Within TM, Sc substituting for Zr in ZrMnFeP2 in I-4m2 (1 in 5) (remark: doubtful: it includes the strain energy of another functional's geometry) is found to have a substitution energy of -0.04 eV.

Within DFT-LDA, NbSe<sub>2</sub> in P6<sub>3</sub>/mmc is found to have a density of states within about 0.4 eV of the Fermi level of 0.622 states/eV per atom.

A (0 1 0)-oriented surface of Ba<sub>3</sub>Ga<sub>2</sub>Ge<sub>2</sub> in Immm (slab thickness = 10.0 Å) was studied in DFT (PBEsol), where its work function equals 2.84 eV.

Within r2SCAN meta-GGA, a (1 1 0)-oriented surface of Ir<sub>4</sub>Zn<sub>5</sub> in I4/mmm (slab thickness = 11.2 Å) is found to have a work function of 5.07 eV.

Within DFT (PBEsol), V<sub>P</sub><sup>0</sup> in Cs<sub>2</sub>GeP<sub>2</sub> in Ibam (calculated in a cell of 30 atoms) is found to have a net spin moment of the cell of 1 μB and a largest spin moment on one atom of 0.127 μB.

Within r²SCAN+SOC, Sn<sub>Al</sub> in AlBiS<sub>2</sub> in C2/m (substitution level 1/8) is found to have a density of states within about 0.4 eV of the Fermi level of 0.132 states/eV per atom.

Within DFT (PBEsol), a neutral P-on-Cu antisite in Sr2CoCuP2 in P-6m2 (24-atom cell) (remark: doubtful) is found to have a net spin moment of the cell of 2.921 μB.

Within r2SCAN meta-GGA, Al<sub>Cu</sub><sup>0</sup> in TiCuAl in P-6m2 (relative to the pure elements, supercell of 36 atoms) is found to have a formation energy of -0.47 eV.

Within r2SCAN meta-GGA, Se<sub>Sb</sub> (site 3 of 3) in ordered Ga<sub>0.8</sub>Al<sub>0.2</sub>Sb in F222 (substitution level 1/15) is found to have a lattice constant a of 3.186 Å, a lattice constant b of 7.647 Å, a lattice constant c of 38.44 Å, a mean distance from the doped site to its 6 nearest neighbours of 2.905 Å and a change in volume per atom of -0.203 %.

rock-salt AmAs was studied in DFT (PBEsol), where its lattice constant a equals 5.812 Å, its density equals 10.76 g/cm³, its mean distance to the nearest neighbour equals 2.906 Å and its mean distance from As to its 6 nearest neighbours equals 2.906 Å. As measured, it has a = 5.876 Å (NaCl type).

The (010) surface of RuIrCo3 in Imm2 (3.5 Å film) was studied in DFT (PBEsol), where its net magnetic moment equals 0.98 μB per atom.

VTaC<sub>2</sub> in C2/m was studied in HSE06 hybrid DFT, where its density of states within about 0.4 eV of the Fermi level equals 0.332 states/eV per atom.

A (10-11) film of Co2PtNi2 (about 9 Å thick (on the ordered crystal's own axes), with Mn for the outermost Co) was studied in HSE06 hybrid DFT, where its net magnetic moment equals 1.42 μB per atom.

Sb substituting for P in Ca4PBr5 in C2/m (1 in 4) was studied in HSE06 hybrid DFT, where its lattice constant a equals 18.42 Å, its lattice constant b equals 4.269 Å, its lattice constant c equals 8.418 Å, its mean distance from the doped site to its 6 nearest neighbours equals 3.026 Å and its change in volume per atom equals 2.502 %.

Within r2SCAN meta-GGA, Hg<sub>Ga</sub> (site 1 of 3) in Ca<sub>4</sub>MgGa<sub>3</sub> in P4/mmm (substitution level 1/12) is found to have a lattice constant a of 5.247 Å, a lattice constant c of 7.455 Å, a mean distance from the doped site to its 8 nearest neighbours of 3.189 Å and a change in volume per atom of 0.674 %.

Within HSE06 hybrid DFT, a (1 0 0)-oriented surface of ordered Cd<sub>0.6</sub>Zn<sub>0.4</sub>S in C2 (slab thickness = 17.9 Å) is found to have a surface energy of 0.84 J/m².